Calculated properties

At the DFT (r2SCAN) level, molybdomenite (PbSeO<sub>3</sub>) shows an avg. Bader vol. (Pb) of 21.5 Å^3, an avg. Bader vol. (Se) of 14.0 Å^3 and an avg. Bader vol. (O) of 14.8 Å^3.
At the DFT (r2SCAN) level, PdAgAu<sub>2</sub>Sn<sub>6</sub> [P2<sub>1</sub>/c, monoclinic] shows an avg. Bader vol. (Pd) of 20.0 Å^3, an avg. Bader vol. (Ag) of 21.1 Å^3, an avg. Bader vol. (Au) of 24.2 Å^3 and an avg. Bader vol. (Sn) of 23.6 Å^3.
According to DFT (r2SCAN), Y3Ag2Ga9 [Immm] has an avg. Bader vol. (Y) of 16.5 Å^3, an avg. Bader vol. (Ag) of 20.4 Å^3 and an avg. Bader vol. (Ga) of 19.3 Å^3.
At the r2SCAN+rVV10 level, WAs<sub>2</sub>O<sub>8</sub> [C2/m, monoclinic] shows an avg. Bader vol. (W) of 8.9 Å^3, an avg. Bader vol. (As) of 7.6 Å^3 and an avg. Bader vol. (O) of 15.0 Å^3.
According to DFT (r2SCAN), Sr4Au9In13 [P-6m2] has an avg. Bader vol. (Sr) of 20.4 Å^3, an avg. Bader vol. (Au) of 28.6 Å^3 and an avg. Bader vol. (In) of 22.3 Å^3.
At the DFT (r2SCAN) level, Ba2BiZnO5 [Cmc21] shows an avg. Bader vol. (Ba) of 23.3 Å^3, an avg. Bader vol. (Bi) of 15.9 Å^3, an avg. Bader vol. (Zn) of 11.1 Å^3 and an avg. Bader vol. (O) of 15.2 Å^3.
At the DFT (r2SCAN) level, SrNiGe2 [R-3m] shows an avg. Bader vol. (Sr) of 19.6 Å^3, an avg. Bader vol. (Ni) of 15.9 Å^3 and an avg. Bader vol. (Ge) of 22.7 Å^3.
According to DFT (r2SCAN), Zr<sub>4</sub>NbAl<sub>3</sub> [C2/m, monoclinic] has an avg. Bader vol. (Zr) of 17.9 Å^3, an avg. Bader vol. (Nb) of 22.0 Å^3 and an avg. Bader vol. (Al) of 21.9 Å^3.
According to DFT (r2SCAN), ordered LaPd<sub>2</sub>In<sub>0.5</sub>Al<sub>0.5</sub> [P-3m1, trigonal] has an avg. Bader vol. (La) of 22.1 Å^3, an avg. Bader vol. (Pd) of 23.5 Å^3, an avg. Bader vol. (In) of 20.6 Å^3 and an avg. Bader vol. (Al) of 13.4 Å^3.
At the DFT (r2SCAN) level, Ba3CaRu2O9 [P63/mmc] shows an avg. Bader vol. (Ba) of 23.2 Å^3, an avg. Bader vol. (Ca) of 10.5 Å^3, an avg. Bader vol. (Ru) of 9.6 Å^3 and an avg. Bader vol. (O) of 13.4 Å^3.
At the r2SCAN+rVV10 level, K<sub>3</sub>GaS<sub>3</sub> [P2<sub>1</sub>/c, monoclinic] shows an avg. Bader vol. (K) of 21.9 Å^3, an avg. Bader vol. (Ga) of 12.4 Å^3 and an avg. Bader vol. (S) of 37.1 Å^3.
At the r2SCAN+rVV10 level, Rb<sub>4</sub>AgAuSb<sub>2</sub> [C2/m, monoclinic] shows an avg. Bader vol. (Rb) of 31.0 Å^3, an avg. Bader vol. (Ag) of 33.3 Å^3, an avg. Bader vol. (Au) of 37.7 Å^3 and an avg. Bader vol. (Sb) of 48.5 Å^3.